| crystal | symmetry | system | theory | remark | result |
|---|---|---|---|---|---|
| zinc-blende Ge0.5Si0.5 | - | Nb_Ge | r2SCAN with HSE06 band edges | less sure for a partly filled d or f shell; a charge may not be stable | transition level above valence band (+1/0) 0.21 eV; transition level below conduction band (+1/0) 0.88 eV; transition level above valence band (0/-1) 0.38 eV; transition level below conduction band (0/-1) 0.71 eV |
| Br in place of one Al atom 4.0 Å below the Al-terminated Al3Ti(110) surface | - | - | r2SCAN+rVV10 on rescaled rev-vdW-DF2 geometries | the same calculation in rev-vdW-DF2 missed its lab check on pure metals | substitution energy (Br taken from gaseous HBr minus ½ H2, Al returned to solid Al) 2.02 eV |
| an adlayer of atomic Co on Co(0001) | - | 0.85 nm² cell | r2SCAN+rVV10//rev-vdW-DF2 | not checked against measurements; lies above a mixture of thinner and denser layers in rev-vdW-DF2; its magnetic state may differ from rev-vdW-DF2's | mean formation energy per adsorbate (9.4 per nm², against Co(s)) 0.50 eV; mean formation energy per adsorbate (11.8 per nm², against Co(s)) 0.43 eV; mean formation energy per adsorbate (14.1 per nm², against Co(s)) 0.30 eV; mean formation energy per adsorbate (16.5 per nm², against Co(s)) 0.20 eV |
| Σ9 (221)[1-10] symmetric tilt grain boundary in CsCl-type NiAl | - | stretched perpendicular to the GB plane at 0 K, in-plane lattice parameters fixed, bicrystal of 56 sites, 4.0 Å minimum width, GBs 14 Å apart, energy cutoff of 450 eV, strain measured from the undoped bicrystal length, tension taken as positive | DFT-r2SCAN | a lower structure of the boundary may exist | normal stress (at 18% strain) 22.2 GPa; normal stress (at 19.5% strain) 22.4 GPa; normal stress (at 20.25% strain) 22.6 GPa |
| a-Ga2O3 | - | Ga atom (with a share of the trapped electrons; neighbours O at 1.90 and 1.95 Å; H at 1.68 Å; nearest metal Ga at 2.47 Å; 1.2 Å from the defect) at an O vacancy holding one H (charge -1; as H on metal; the missing O was bonded to 4 Ga; nearest metals Ga at 1.2 Å, Ga at 1.5 Å, Ga at 3.2 Å, Ga at 3.4 Å and Ga at 3.4 Å) | DFT-r2SCAN | a learned potential made the glass; metals trap two of the electrons, and in HSE06 such forms are almost never as stable as charge +1 | gain of s electrons in the atom's sphere (relative to the same atom without the defect) 0.17 |
| the Σ99 (557)[1-10] symmetric tilt grain boundary in fcc Ir | - | - | r2SCAN + Landauer transport | this method missed its lab check; a lower structure may exist | specific resistance 0.568 fΩ m²; mean electron reflection probability 52.2 %; Landauer conductance per area 0.9180 ×10¹⁵ S/m² |
| gaseous GaHF2 | - | - | RPBE//r2SCAN+rVV10 | only r2SCAN+rVV10 has a lab check's verdict | dimerisation energy (per dimer, negative if bound) -1.19 eV |
| BaPtSb | P-6m2 | at the r2SCAN equilibrium geometry | DFT-PBEsol | without dispersion, so weakly bound layers or chains may lie too far apart | mean Fermi velocity 6.30 ×10⁵ m/s |
| the gas-phase reaction Ti(NEtMe)(OMe)3 → Ti(NHMe)(OMe)3 + C2H4 | - | - | CCSD(T)//PBE0-D3(BJ) | not checked against measurements | reaction enthalpy at 298 K 84.7 kJ/mol |
| a 5-atom Rh cluster on bare β-Si3N4(0001) | - | lowest flat-lying form | r2SCAN+rVV10 | the surface is metastable, as it has a lower form; the flat form isn't level | shortest Rh-Rh distance within the cluster 2.49 Å; shortest distance to a surface N atom 1.97 Å; net Bader charge on the cluster -0.12 e; net Hirshfeld spin moment on the cluster 2.7 μB; adhesion energy against the free cluster frozen in this shape (positive if bound) 18.85 eV |
| rutile-phase TiO2 with 1 substitutional Sn on the Ti sublattice per 8-formula-unit supercell | - | P1 structure, (101) film constrained to the RuO2 lattice, directions refer to the ideal rutile cell, single-domain response at fixed strain and 0 K | DFT-PBEsol | the same calculation in r2SCAN+rVV10 missed its lab check; functionals disagree on whether it's polar; for one orientation of the dopants; seems to include a switch that may be irreversible; the cell is polar, so this may be a frozen ferroelectric's response; undoped rutile TiO2 comes out much too soft | permittivity between fields of ±1 MV/cm (normal to the film) 252; polarization induced by 1 MV/cm (normal to the film, in the stiffer sense) 14.06 μC/cm²; energy density stored at 1 MV/cm (normal to the film, in the stiffer sense) 5.99 J/cm³ |
| bixbyite indium(III) oxide | Ia-3 | V_In, charge -2, spin 1/2, on the In site with 6 O at a mean 2.19 Å, about C1 symmetry, nucleus: In with 6 O at 2.09 to 2.28 Å, 4.91 Å from the atom with the most spin | DD-PBE0 on HSE06 geometries | this charge is never the stable one; the isotropic part lacks core polarization | isotropic ¹¹⁵In hyperfine coupling a -20.4 MHz; axial ¹¹⁵In hyperfine coupling b (A∥ = a + 2b) 0.62 MHz |
| ZB gallium(III) arsenide | - | Zn_i, q = +2, no scattering by free electrons or holes | r2SCAN + T-matrix and Boltzmann transport | this method missed its lab check on dopants that give free carriers; the defect's scattering is probably a little low | threshold defect concentration (lowering the lattice thermal conductivity at 300 K by 10%) 9.1e+18 cm⁻³; threshold defect concentration (lowering the lattice thermal conductivity at 300 K by 50%) 1.5e+20 cm⁻³ |
| gaseous SiBr2Cl2 | - | 10 Pa in 100 Pa N2 | unimolecular rate theory on ωB97M-V//PBE0-D3(BJ) | this method missed its lab check on main-group rates | log10 of an upper bound on the total one-step unimolecular decomposition rate in s⁻¹ (100 °C) -35.1; log10 of an upper bound on the total one-step unimolecular decomposition rate in s⁻¹ (200 °C) -24.4; log10 of an upper bound on the total one-step unimolecular decomposition rate in s⁻¹ (300 °C) -17.7; log10 of an upper bound on the total one-step unimolecular decomposition rate in s⁻¹ (400 °C) -13.0 |
| isolated neutral Li–Ag atom pair | - | lowest-energy state found, zero impact parameter, as a function of c.m. collision energy | scalar-relativistic PBE0 | not checked against measurements | distance of closest approach (at 1 eV) 1.601 Å; distance of closest approach (at 3 eV) 1.455 Å; distance of closest approach (at 10 eV) 1.216 Å; distance of closest approach (at 30 eV) 0.979 Å; distance of closest approach (at 100 eV) 0.721 Å; distance of closest approach (at 300 eV) 0.506 Å |
| bare (110) face of molybdenum | - | reaction [C5H7O2]* + Mo(NMe2)4 → NMe2* + [C5H7O2]Mo(NMe2)3* (Mo(NMe2)4 = tetrakis(dimethylamido)molybdenum) at a full inhibitor layer of acetylacetone (enol) (bound by Hacac → C5H7O2* + ½ H2; 3.3 per nm²), less one molecule per cell,, 1.54 nm² surface unit cell | rev-vdW-DF2//r2SCAN+rVV10 | not checked against measurements; an unconfirmed saddle; the reference layer relaxed to a lower form | transition-state energy (relative to the separated reactants) 2.74 eV; activation barrier (from the adsorbed state) 3.57 eV |
| interstitial Mg in amorphous Si3N4 | - | q = +2, EF = Eg/2 above the VBM, average of the lowest-energy sites of all cells | PBEsol on r2SCAN geometries | not checked against measurements; a learned potential made the glass; the guest binds to a flaw of the glass in some cells | solution energy (against bulk Mg) -0.52 eV; solution energy (against a free Mg atom) -2.23 eV |
| α-quartz silicon dioxide | - | Pt_Si, charge +1, spin 1/2, about C2 symmetry, nucleus: Pt with 4 O at 1.83 to 1.89 Å, part of the defect and with the most spin | DFT-HSE06 | transition-metal guests' couplings missed their lab check; the ground state is unsure; much of the isotropic part may be the PAW potential's error; the orbital term is left out, and may be large | isotropic ¹⁹⁵Pt hyperfine coupling a -951 MHz |
| ceria (CeO2) | Fm-3m | F on O's site | DFT-HSE06 | a further charge may be stable; this method missed its lab check | highest stable charge 1 e; lowest stable charge 0.00 e |
| Si3Ge:In (P-4m2, [In] = 2.5×10²⁰ cm⁻³, 0.694% of Si sites) | - | ordered alloy, periodic array of neutral dopants, site beside 2 Si and 2 Ge, at the undoped r2SCAN lattice, site symmetry mm2, no spin-orbit coupling | LAK on r2SCAN geometries | the same calculation in HSE06 missed its lab check; another form is close in energy, and other methods may prefer it | optical effective mass of the holes 0.359 m_e; unscreened plasma energy 0.982 eV |
| individual P atom on a suspended, defect-free single-layer h-BN membrane | - | - | transition-state theory on r2SCAN+rVV10 | not checked against measurements; bonds of the sheet break open; the guest pulls one of the sheet's atoms from its place; the atom probably desorbs more easily than it passes; assumes that the spin changes freely; rough, by a factor of ten or more; no tunnelling | log10 of the rate of crossing the barrier through the sheet in s⁻¹ (from where it lands, 25 °C) -90.0; log10 of the prefactor for crossing the barrier through the sheet in s⁻¹ (from where it lands, 25 °C) 9.7; log10 of the rate of crossing the barrier through the sheet in s⁻¹ (from where it lands, 400 °C) -34.2; log10 of the prefactor for crossing the barrier through the sheet in s⁻¹ (from where it lands, 400 °C) 9.9 |
| wurtzite gallium(III) nitride | P6_3mc | Mn_Ga, charge state -1, 5 unpaired electrons, free-carrier scattering neglected, defect concentration 1 × 10²⁰ cm⁻³ | HSE06 (partly with r2SCAN force constants) + T-matrix and Boltzmann transport | the same calculation in r2SCAN missed its lab check on dopants that give free carriers; the defect's scattering is probably a little low; leaves out scattering by the defect's spin or reorientation | mean phonon-defect scattering rate from the force-constant change alone (1 THz) 0.036 ns⁻¹; mean phonon-defect scattering rate from the force-constant change alone (1.5 THz) 0.18 ns⁻¹; mean phonon-defect scattering rate from the force-constant change alone (2 THz) 0.60 ns⁻¹; mean phonon-defect scattering rate from the force-constant change alone (3 THz) 4.5 ns⁻¹; mean phonon-defect scattering rate from the force-constant change alone (4 THz) 45 ns⁻¹; mean phonon-defect scattering rate from the force-constant change alone (6 THz) 33 ns⁻¹ |
| hexagonal cuprous phosphide | - | - | rev-vdW-DF2 | not checked against measurements | harmonic enthalpy of formation at 298 K (from solid Cu and black phosphorus) -0.016 eV/atom |
| aqueous conversion of [Cu(CH4N2O)(H2O)5]²⁺ (octahedral, doublet, ligand bound by 1 carbonyl O) to [Cu(CH4N2O)(H2O)4]²⁺ (square pyramidal, doublet, ligand bound by 1 carbonyl O) | - | balanced by liquid water; ligand, in any protonation state: urea | r2SCAN-D4/SMD//B3LYP-D4 with no outer waters | not checked against measurements | standard Gibbs energy change at 25 °C 7.8 kJ/mol |
| the reaction Si2H6* → SiH3SiH2* + H* on Si-terminated IrSi(011) (axes b < a < c) | - | - | harmonic transition-state theory on optB88-vdW//rev-vdW-DF2 | the same calculation in rev-vdW-DF2 missed its lab check on barriers; it probably has a faster way to split | log10 of the forward rate constant in s⁻¹ (200 °C) 8.5; log10 of the forward rate constant in s⁻¹ (300 °C) 9.0; log10 of the forward rate constant in s⁻¹ (400 °C) 9.4; log10 of the reaction probability per collision from the gas (300 °C) -2.6 |
| Si28B6P4O75 model of BPSG with three B and two P for every 14 Si | - | one N2 molecule | PBE0-D3(BJ) on r2SCAN+rVV10 geometries | not checked against measurements; the glass is a bond-switching model | solution energy at the lowest site (from the free gas, negative if bound, median over 5 cells) -0.21 eV |
| additional F atom in a-Ti37Al27C36 | - | in one cell, at the highest saddle of the easiest endless path, with nearby atoms Al 1.78, Ti 2.06, Al 2.21 Å away, without zero-point energy | DFT-r2SCAN | not checked against measurements; the glass itself settled at a site, which makes this unsure; a site's energy may be too low, if the glass itself settled; a most stable site has a host atom moved to another place, and a lower one may have been missed; for H in metallic glasses such barriers are mostly above the measured ones; a learned potential made the glass | activation energy of diffusion 1.06 eV |
| a-InGaZnO (In:Ga:Zn = 4:2:3) | - | O atom (neighbours Zn at 1.94 Å (which has 4 O), In at 2.09 Å (6 O), In at 2.15 Å (6 O), Zn at 2.17 Å (5 O)), quenched, defect-free, sample ID 2, 1 eV broadening applied, energy calibrant: measured ZnO peak | LAK with a full core hole on r2SCAN geometries | such values missed their lab check; a learned potential made the glass | onset of the O K-edge absorption (where the cross-section reaches 0.25 Mb) 531.66 eV; centroid of the O K-edge absorption (over 528 to 548 eV) 538.41 eV; peak energy of the O K-edge absorption (1st of 3 peaks) 533.8 eV; peak energy of the O K-edge absorption (2nd of 3 peaks) 538.3 eV; peak energy of the O K-edge absorption (3rd of 3 peaks) 540.3 eV |
| O at the Ir(111)/TaN(0001) coincidence interface with N-terminated WC-type TaN | - | one solute per 1.02 nm² of interface, lattice-matched at 16:13 surface cells with a 13.9° twist, mismatch strain of 2.7% and 2.7% taken up by TaN | DFT-PBEsol | the same calculation in r2SCAN missed its lab check; an idealized interface, with no sites tried inside the TaN; the fracture surfaces are metastable | Rice-Wang change in the work of separation per solute atom (negative if embrittling) (solute on the TaN fracture surface) -3.20 eV |
| an interstitial N2 molecule in amorphous In-Ga-Zn oxide (In:Ga:Zn = 1:3:2) | - | at a site beside a void where it rests at charge 0 as an N2 molecule, with N bonded to no metal, and N bonded to no metal, Fermi level at the conduction band minimum, against N2 gas | HISS | a learned potential made the glass; not checked against measurements; without dispersion; one site in one model | formation energy (charge 0) 1.12 eV |
| IGZO | P2/m | Re_Ga, cation-ordered structure, total magnetic moment 2 μB for q = +2 and 3 μB for q = +1 | r2SCAN + one-dimensional multiphonon theory with HSE06 coupling | one charge would lose its carrier to a band; from an extrapolated curve; such values missed their lab check badly, and real capture can be far faster | direct multiphonon capture cross-section at 300 K (hole capture at charge +1) 9.8e-21 cm² |
| sphalerite-type AlN with Ga occupying 83.3% of the cation sublattice | - | zero stress, one Ga40Al8N48 special quasirandom structure (SQS) | r2SCAN+rVV10 | - | effective coordination number of Ga 4.0; mean bond length of Ga 1.944 Å; effective coordination number of Al 4.0; mean bond length of Al 1.891 Å; effective coordination number of N 4.0; mean bond length of N 1.934 Å |